Calculated properties

formula; symmetry; theory; remark; result
Sr-Ru-Ir compound Sr₈RuIr₃; Pm3̄m, #221; DFT-LDA; -; N(E) within ~0.4 eV of EF 0.721 states/eV per atom
Be₂Zn₃Se₅ (beryllium zinc selenide); R3m, #160; SCAN; -; theoretical direct band gap 2.417 eV
SrCaBi2O6; R3; SevenNet-l3i5+D3(BJ) (machine-learned potential); -; volume per atom 15.4 Å^3/atom
ScTaN₂O; Pmc2₁, #26; DFT-LDA; -; electron band mass 0.74 m_e
LaY4Au; P4/mmm; SG4; -; volume per atom 28.9 Å^3/atom
LiTiNO; P6̄m2, #187; r2SCAN meta-GGA; doubtful; electron band mass 0.70 m_e
CdZnSn₂Sb₄ (cadmium zinc tin antimonide); I4̄, #82; r2SCAN+SOC; doubtful: it includes the strain energy of another functional's geometry; formation energy per atom -0.09 eV/atom
AgHg₂InTeSe₃; Cm, #8; HSE06 hybrid DFT; -; excess enthalpy over a mechanical mixture of I4̄2m AgHg₂InSe₄ and I4̄2m AgHg₂InTe₄ 6.226 meV per atom